First-principles data

According to r2SCAN, Sc2Pd5PtSi (Cm) has a mean distance from Sc to its 15 nearest neighbours of 3.104 Å.